CH3NH on Si-terminated h-MoSi2(10-11) was studied in r²SCAN+rVV10//rev-vdW-DF2 (remark: the same calculation in rev-vdW-DF2 missed its lab check), where its E_f [CH4(g)/NH3(g)/H2(g) reference] equals -0.38 eV.
Cl on O's site in amorphous InGaZnO4 (cooled at 3 K/ps) (at an O site originally bonded to Ga at 1.89 Å, Ga at 1.89 Å, Ga at 1.92 Å, Fermi level at the conduction band minimum, against ½Cl2 and ½O2) was studied in DD-PBE0 (remark: a learned potential made the glass; not checked against measurements; one site in one model; includes a lasting rearrangement of the glass), where its energy of formation for charge state +1 equals 1.97 eV and its energy of formation for charge state -1 equals 2.76 eV.
adsorbed cyclo[C(CH2CH3)(SiCl)CHCHCHCH] on the Si-terminated IrSi(011) surface (axes b < a < c) was studied in rev-vdW-DF2 (remark: this method missed its lab check), where its E_f (vs. CH4(g), SiH4(g), HCl(g), H2(g)) equals 3.73 eV.
Within rev-vdW-DF2, Ta(HBr)NBr2 adsorbed on the N termination of epsilon-TaN(10-11) (remark: this method missed its lab check; some starts fell apart, so it may be short-lived) is found to have a formation energy relative to Ta(s), HBr(g), NH3(g) and H2(g) of -5.67 eV.
Within rev-vdW-DF2, atomic oxygen on the (0001) surface of ruthenium precovered with 1.3 ethylcyclopentadienyl groups per square nanometer (1.59 nm² cell) (remark: this method missed its lab check on clean surfaces) is found to have an energy of formation from H2O(g) and H2(g) of -0.68 eV.
substitutional F on the O site in amorphous In-Ga-O (In:Ga = 1:5) (at an O site originally bonded to Ga at 1.85 Å, Ga at 1.87 Å, Ga at 1.95 Å, Fermi level at the conduction band minimum, against ½F2 and ½O2) was studied in r²SCAN (remark: a learned potential made the glass; not checked against measurements; one site in one model; may include the glass's own relaxation), where its energy of formation for charge state +1 equals -0.53 eV.
Within rev-vdW-DF2, SiI3 on Co/Si-terminated CoSi(100) in the presence of preadsorbed oxygen (7.7 × 10¹⁴ atoms/cm²) (1.17 nm² cell) (remark: this method missed its lab check on clean surfaces; the surface itself rearranges; the layer rearranges into a lower form than its reference; the layer has a lower arrangement that the search missed) is found to have an E_f [HI(g)/SiH4(g)/H2(g) reference] of -4.33 eV.
Within r²SCAN+rVV10//rev-vdW-DF2, HCO adsorbate on TaSi2(10-12), Si-terminated (remark: the same calculation in rev-vdW-DF2 missed its lab check) is found to have an E_f [CH4(g)/H2O(g)/H2(g) reference] of 1.29 eV.
Within r²SCAN, substitutional F on the O site in amorphous In-Ga-O (In:Ga = 2:1) (at an O site originally bonded to Ga at 1.90 Å, In at 2.14 Å, In at 2.20 Å, In at 2.43 Å, Fermi level at the conduction band minimum, against ½F2 and ½O2) (remark: a learned potential made the glass; not checked against measurements; one site in one model) is found to have an energy of formation for charge state +1 of -1.43 eV.
Within r²SCAN, interstitial H near the interface of pseudomorphic Al0.25Ga0.75N on GaN(0001) (5.2 Å into the Al0.25Ga0.75N from interface 2, the N face, (000-1), of GaN against Al0.25Ga0.75N, bonded to 1 Ga + 1 N at charge +1, bonded to 3 Ga at charge -1, Fermi level at the VBM of GaN, against H2 molecules) (remark: one site in one model; not checked against measurements) is found to have a formation energy for a defect charge of +1 of -0.01 eV, a formation energy for a defect charge of 0 of 2.92 eV and a formation energy for a defect charge of -1 of 4.26 eV.
Within HSE06, an O vacancy near the interface of SiO2 on Si(001) under 1.5% biaxial tension (0.3 Å into the Si from interface 1, at a site bonded to 2 Si, Fermi level at the VBM of Si, against O2 molecules) (remark: one site in one model; not checked against measurements) is found to have a formation energy for a defect charge of 0 of 5.17 eV.
an interstitial O2 molecule in amorphous Ga-Zn oxide (Ga:Zn = 1:2) (at a site beside a void where it rests at charge 0 as a triplet O2 molecule, with O bonded to no metal, and O bonded to no metal, Fermi level at the conduction band minimum, against O2 gas) was studied in HSE06 (relaxed in HSE06) (remark: a learned potential made the glass; not checked against measurements, and a related check on crystals missed; without dispersion; one site in one model), where its energy of formation for charge state 0 equals 0.19 eV and its energy of formation for charge state -1 equals -0.44 eV.
Within optB88-vdW//rev-vdW-DF2, CH3C(C)CH2 adsorbed on Al-terminated Al3Ta(110) (remark: the same calculation in rev-vdW-DF2 missed its lab check) is found to have an energy of formation from CH4(g) and H2(g) of 3.97 eV.
interstitial F in amorphous In-Ga-Zn oxide (In:Ga:Zn = 1:2:1) (at a site where it rests at charge -1 as a fluoride ion, with F bonded to Zn at 2.04 Å, Ga at 2.05 Å, Fermi level at the conduction band minimum, against ½F2) was studied in HISS (remark: a learned potential made the glass; not checked against measurements; one site in one model), where its energy of formation for charge state -1 equals -3.81 eV.
one excess H2O in molecular or dissociated (2 OH) form in a-InGaZnO (In/Ga/Zn = 1/3/6) (at a site beside a void where it rests at charge 0 as two hydroxyls, with O bonded to Ga at 1.94 Å, Zn at 1.97 Å, Zn at 2.25 Å, and O bonded to Zn at 1.95 Å, Zn at 1.97 Å, Fermi level at the conduction band minimum, against water vapour) was studied in HISS (remark: a learned potential made the glass; not checked against measurements, and a related check on crystals missed; without dispersion; one site in one model), where its energy of formation for charge state 0 equals -0.65 eV.
SiI adsorbed on the Mo(110) surface precovered with 16.9 × 10^14 Si atoms/cm² (1.12 nm² cell) was studied in optB88-vdW//rev-vdW-DF2 (remark: the same calculation in rev-vdW-DF2 missed its lab check on clean surfaces; the surface itself rearranges), where its E_f [SiH4(g)/HI(g)/H2(g) reference] equals -1.19 eV and its ΔΔE_ads vs. clean surface (positive = weaker binding) equals 1.26 eV.
H interstitial near the amorphous Hf0.5Zr0.5O2/amorphous SiO2 interface (4.5 Å into the amorphous Hf0.5Zr0.5O2 from interface 1, bonded to 1 O at charge +2, bonded to 1 Hf + 1 Zr at charge -2, Fermi level at the VBM of amorphous Hf0.5Zr0.5O2, against H2 molecules) was studied in HSE06 (remark: one site in one model; its depth differs with its charge; not checked against measurements), where its formation energy for a defect charge of -1 equals 4.26 eV.
cyclic C(O)CH2CHCHCHCH2CH2CH adsorbed on the Cu(111) surface was studied in RPBE//rev-vdW-DF2 (remark: the same calculation in rev-vdW-DF2 missed its lab check), where its E_f [H2O(g)/CH4(g)/H2(g) reference] equals 11.89 eV.
Ir(111) with adsorbed CHCO was studied in RPBE//rev-vdW-DF2 (remark: the same calculation in rev-vdW-DF2 missed its lab check), where its E_f [CH4(g)/H2O(g)/H2(g) reference] equals 3.11 eV.
Si(CH3)2(CHCH2) adsorbed on Al-terminated θ-CuAl2(001) was studied in optB88-vdW//rev-vdW-DF2 (remark: the same calculation in rev-vdW-DF2 missed its lab check), where its E_f [CH4(g)/SiH4(g)/H2(g) reference] equals 1.48 eV.
Within RPBE//rev-vdW-DF2, CH2NC(CH3)NC adsorbed on Co(0001) (remark: the same calculation in rev-vdW-DF2 missed its lab check) is found to have an E_f [CH4(g)/NH3(g)/H2(g) reference] of 7.06 eV.
Within HSE06, interstitial fluorine in amorphous indium gallium zinc oxide (In:Ga:Zn = 3:1:1) (mean over sites, Fermi level at the conduction band minimum, against ½F2) (remark: a learned potential made the glass; not checked against measurements) is found to have an energy of formation for charge state -1 of -2.84 eV.
Within RPBE//rev-vdW-DF2, Ru(CH3C(O)CC(CH3)O)(acac)(CO)2 adsorbed on Ru/Si-terminated CsCl-type RuSi(110) (acac: acetylacetonate) (remark: the same calculation in rev-vdW-DF2 missed its lab check) is found to have a formation energy relative to Ru(s), CH4(g), H2O(g) and H2(g) of 18.04 eV.
Within HISS, amorphous indium gallium oxide (In:Ga = 3:1 in atomic ratio) with interstitial oxygen (at a site where it rests at charge 0 as a peroxide ion, with O bonded to In at 2.12 Å, In at 2.24 Å, and O bonded to In at 2.20 Å, In at 2.28 Å, Fermi level at the conduction band minimum, against ½O2) (remark: a learned potential made the glass; not checked against measurements, and a related check on crystals missed; one site in one model) is found to have an energy of formation for charge state 0 of 0.85 eV and an energy of formation for charge state -2 of -0.94 eV.
Within RPBE//rev-vdW-DF2, SiHCl2 coadsorbed with a pre-existing acetylacetonate adlayer (1.9 acac per nm²) on a Ni/Si-terminated NiSi(111) slab (1.54 nm² cell, acac: acetylacetonate) (remark: the same calculation in rev-vdW-DF2 missed its lab check on clean surfaces) is found to have an E_f [HCl(g)/SiH4(g)/H2(g) reference] of -1.49 eV.
the N_O defect in a-In-Ga-Zn-O with a cation ratio of In:Ga:Zn = 2:3:1 (at an O site originally bonded to Ga at 1.83 Å, In at 2.01 Å, In at 2.33 Å, Fermi level at the conduction band minimum, against ½N2 and ½O2) was studied in r²SCAN (remark: a learned potential made the glass; not checked against measurements, and a related check on crystals missed; one site in one model), where its energy of formation for charge state +1 equals 5.59 eV and its energy of formation for charge state -1 equals 3.67 eV.
Within HSE06 (relaxed in HSE06), one added water molecule (whole or as two hydroxyls) in amorphous In-Zn oxide (In:Zn = 5:1) (at a site beside a void where it rests at charge 0 as two hydroxyls, with O bonded to In at 2.12 Å, In at 2.12 Å, In at 2.19 Å, and O bonded to Zn at 2.13 Å, Zn at 2.15 Å, In at 2.16 Å, Fermi level at the conduction band minimum, against water vapour) (remark: a learned potential made the glass; not checked against measurements, and a related check on crystals missed; without dispersion; one site in one model) is found to have an energy of formation for charge state 0 of -1.52 eV.
an O vacancy near the interface of SiO2 on polar 4H-SiC surfaces (2.6 Å into the amorphous SiO2 from interface 1, the Si face, (0001), of 4H-SiC against SiO2, at a site bonded to 2 Si, Fermi level at the VBM of 4H-SiC, against O2 molecules) was studied in HSE06 (remark: one site in one model; the carrier is trapped on other atoms nearby; not checked against measurements), where its formation energy for a defect charge of +1 equals 5.23 eV.
Within HSE06, substitutional N on the O site in amorphous In-Zn-O (In:Zn = 2:1) (at an O site originally bonded to In at 2.09 Å, In at 2.22 Å, In at 2.25 Å, Zn at 2.47 Å, Fermi level at the conduction band minimum, against ½N2 and ½O2) (remark: a learned potential made the glass; not checked against measurements, and a related check on crystals missed; one site in one model; includes a lasting rearrangement of the glass) is found to have an energy of formation for charge state -1 of 3.75 eV.
Within rev-vdW-DF2, atomic Rh bound to the silicon-modified Rh(211) surface (23.4 Si adatoms per nm²) (1.07 nm² cell) (remark: this method missed its lab check on clean surfaces; the surface itself rearranges; the layer rearranges into a lower form than its reference; an adsorbed state may be short-lived; the layer has a lower arrangement that the search missed) is found to have a formation energy relative to Rh(s) of -1.36 eV and a ΔΔE_ads vs. clean surface (positive = weaker binding) of -1.76 eV.
Within optB88-vdW//rev-vdW-DF2, the adsorbate cyclo[C(CH2CH3)CH2CH2CH2CH2] on a NiAl(110) slab with Al and Ni both in the terminating layer (remark: the same calculation in rev-vdW-DF2 missed its lab check) is found to have an energy of formation from CH4(g) and H2(g) of 5.16 eV.
CH3C(O)CHC(CH2)O adsorbed on Al/Sc-terminated Al3Sc(111) was studied in optB88-vdW//rev-vdW-DF2 (remark: the same calculation in rev-vdW-DF2 missed its lab check), where its E_f [CH4(g)/H2O(g)/H2(g) reference] equals 2.97 eV.